Simulation summary

According to r2SCAN+rVV10, TmAu (110) (Pm-3m) on a Gd2O3 (110) (Ia-3) substrate (remark: this method failed a lab check: work of separation) has a work of separation per unit area of 1.77 J m-2. According to r2SCAN+rVV10, SrF2 (111) covered by Sn (100) (remark: this method failed a lab check: a work of adhesion's change between two substrates) has an interface separation energy of 0.31 J m-2, a work of adhesion W_ad (at most 2γ_metal) of 0.31 J m-2 and a wetting angle θ of 119 °. According to r2SCAN+rVV10, ScSb (100) (Fm-3m) on a NaCl (100) (Fm-3m) substrate (remark: this method failed a lab check: work of separation) has a work of separation per unit area of 0.24 J m-2. At the r2SCAN+rVV10 level, Pnma Ni2Si(001) on Pm-3m VIr3(100) shows a work of separation per unit area of 5.08 J m-2, a minimum distance across the interface d_min of 2.23 angstrom and an interfacial contact potential of -0.59 eV. At the r2SCAN+rVV10 level, V-terminated V3Si (001) covered by Ag (001) shows an interface separation energy of 2.56 J m-2, a work of adhesion W_ad (at most 2γ_metal) of 2.56 J m-2, a wetting angle θ of 12 ° and an equilibrium interfacial distance d_0 of 1.39 angstrom. At the r2SCAN+rVV10 level, LiTl (110) (Pm-3m) on a W (110) (Im-3m) substrate shows a work of separation per unit area of 2.43 J m-2, a minimum distance across the interface d_min of 2.74 angstrom and an interfacial contact potential of -1.15 eV. According to r2SCAN+rVV10, Li-terminated LiAlO2 (101) covered by Ta (110) (remark: this method failed a lab check: a work of adhesion's change between two substrates) has an interface separation energy of 1.41 J m-2, a work of adhesion W_ad (at most 2γ_metal) of 1.41 J m-2 and a wetting angle θ of 120 °. According to r2SCAN+rVV10, YSi2 (101) (I41/amd) on an AgInTe2 (110) (I-42d) substrate (remark: this method failed a lab check: work of separation) has a work of separation per unit area of 1.37 J m-2. According to r2SCAN+rVV10, Ag2GeS3 (110) (Cmc21) on a GaSb (110) (F-43m) substrate has a work of separation per unit area of 0.86 J m-2, a minimum distance across the interface d_min of 2.30 angstrom and an interfacial dipole of 0.58 eV. At the r2SCAN+rVV10 level, TiAl (001) (P4/mmm) on an AuSn (10-10) (P63/mmc) substrate shows a work of separation per unit area of 3.56 J m-2, a minimum distance across the interface d_min of 2.77 angstrom and an interfacial contact potential of 0.24 eV. At the r2SCAN+rVV10 level, WC (10-10) (P-6m2) on a TlCl (110) (Pm-3m) substrate (remark: this method failed a lab check: work of separation) shows a work of separation per unit area of 0.47 J m-2. At the r2SCAN+rVV10 level, P63/mmc Hf2S(0001) on Pnma Sr3SiO(010) (remark: this method failed a lab check: work of separation) shows a work of separation per unit area of 1.70 J m-2. According to r2SCAN+rVV10, Cu (110) (Fm-3m) on a Sr2SnS4 (010) (Ama2) substrate (remark: this method failed a lab check: work of separation) has a work of separation per unit area of 0.91 J m-2. According to r2SCAN+rVV10, TiN (001) covered by Ca (111) has an interface separation energy of 1.14 J m-2, a work of adhesion W_ad (at most 2γ_metal) of 1.12 J m-2, a wetting angle θ of 0 ° and an equilibrium interfacial distance d_0 of 2.46 angstrom. According to r2SCAN+rVV10, Au2O3 (100) (Fdd2) on a HfSe2 (0001) (P-3m1) substrate has a work of separation per unit area of 0.44 J m-2, a minimum distance across the interface d_min of 2.50 angstrom and an interfacial dipole of 1.13 eV. At the r2SCAN+rVV10 level, I41md TaP(101) on P4bm Ba2TiSi2O8(110) (remark: this method failed a lab check: work of separation) shows a work of separation per unit area of 1.46 J m-2. At the r2SCAN+rVV10 level, P63/mmc Ti(0001) on Ibam Ti6Ge5(010) shows a work of separation per unit area of 4.16 J m-2, a minimum distance across the interface d_min of 2.56 angstrom and an interfacial contact potential of -0.18 eV. At the r2SCAN+rVV10 level, Ti2O3 (0001) (R-3c) on a Pr2O2S (0001) (P-3m1) substrate (remark: this method failed a lab check: work of separation) shows a work of separation per unit area of 1.11 J m-2. At the r2SCAN+rVV10 level, Zn (0001) (P63/mmc) on a Na3Sb (0001) (P63/mmc) substrate (remark: this method failed a lab check: work of separation) shows a work of separation per unit area of 0.64 J m-2. At the r2SCAN+rVV10 level, CoSi (110) (P213) on a PbTi3O7 (100) (P21/m) substrate (remark: this method failed a lab check: work of separation) shows a work of separation per unit area of 0.83 J m-2. At the r2SCAN+rVV10 level, NiAs (10-10) (P63/mmc) on a LaCuOSe (100) (P4/nmm) substrate (remark: this method failed a lab check: work of separation) shows a work of separation per unit area of 0.69 J m-2. At the r2SCAN+rVV10 level, TaSi2 (10-11) (P6422) on a Hf3Te2 (001) (I4/mmm) substrate shows a work of separation per unit area of 0.65 J m-2, a minimum distance across the interface d_min of 2.87 angstrom and an interfacial contact potential of 0.55 eV. According to r2SCAN+rVV10, Fd-3m TiW(100) [bcc (100)] on P213 PdGa(100) has a work of separation per unit area of 3.35 J m-2, a minimum distance across the interface d_min of 2.55 angstrom and an interfacial contact potential of -0.53 eV. According to r2SCAN+rVV10, Pt(111) on Ca-ended CaZrO3(010) (orthorhombic perovskite structure) (remark: this method failed a lab check: a work of adhesion's change between two substrates) has an interface separation energy of 1.36 J m-2, a work of adhesion W_ad (at most 2γ_metal) of 1.36 J m-2 and a wetting angle θ of 111 °.